## Hf3NbMo2N6 [R3]
r2SCAN meta-GGA results
electronic density of states near the Fermi level (within about 0.4 eV): 0.270 states/eV per atom

## Sr3CaZr4N8 [C2/m]
MACE-MPA-0 (machine-learned potential) results
ΔEf: -1.16 eV atom⁻¹

## cotunnite HfO2 [Pnma], (010) slab, film thickness 9.9 Å
HSE06 hybrid DFT results
surface energy γ: 1.30 J/m²

## UFe2B6 [Immm], Ni substituting for Fe, 25% Ni
rMS-RPBEl results
electronic density of states near the Fermi level (within about 0.4 eV): 0.679 states/eV per atom
spin polarisation in the vicinity of the Fermi level: 22.53 %
total spin magnetic moment of the cell: 2.072 μB
maximum atom-resolved spin moment: 1.152 μB

## Sr5Bi3 [P63/mcm], Eu substituting for Sr (14-fold site), 1 in 20
r2SCAN meta-GGA results
remark: doubtful: the cells may be in different spin or electronic states, so their differences needn't come from the stated change
ΔE_sub: -0.42 eV

## Co4PdAl5 [P4/mmm], (110) slab, film thickness 7.9 Å
DFT (PBEsol) results
electronic density of states near the Fermi level (within about 0.2 eV): 0.764 states/eV per atom

## CoZnSn [Ama2]
r2SCAN meta-GGA results
length of lattice vector a: 4.175 Å
b: 8.149 Å
c-axis lattice parameter: 5.914 Å
calculated density: 8.023 g/cc
average distance from each atom to its closest neighbor: 2.444 Å
shortest interatomic distance: 2.431 Å

## MgSnPb3Se5 [Cm]
SevenNet-l3i5 (machine-learned potential) results
ΔEf: -0.65 eV atom⁻¹

## BiSb3O2S4 [Cm]
WC results
electron band mass: 0.25 mₑ

## Zr2NbMoS8 [Imm2]
rMS-RPBEl results
electronic density of states near the Fermi level (within about 0.4 eV): 0.298 states/eV per atom

## ordered Cd0.8Hg0.2O [I4/m], (001) slab, film thickness 7.1 Å
PBEsol+D3(BJ) results
remark: doubtful: it includes the strain energy of another functional's geometry
surface energy γ: 1.19 J/m²

## InGa2Te4 [I-42m]
PET-OMAD-S (machine-learned potential) results
remark: doubtful: it relaxed to a cell whose proportions differ from the given one's by over 8%
cell volume per atom: 32.2 Å3/atom

## NiSnBi, (11-20) thin film, ≈8-Å-thick layer with the outermost Sn substituted by In, indices in the ordered crystal's lattice basis
HSE06 hybrid DFT results
workfunction: 4.44 eV

## Sc4HfN5 [Immm]
PET-OMAD-S (machine-learned potential) results
remark: without LO-TO splitting
highest phonon wavenumber at q = 0 (without LO–TO splitting): 581 1/cm

## Y2GaSi2 [P4/mbm], point defect Zn_Ga, substituted fraction x = 1/6
HISS results
electronic density of states near the Fermi level (within about 0.4 eV): 0.265 states/eV per atom

## In2AlSb3 [Pmmn], (100) slab, film thickness 7.5 Å
SOGGA results
electronic density of states near the Fermi level (within about 0.2 eV): 0.470 states/eV per atom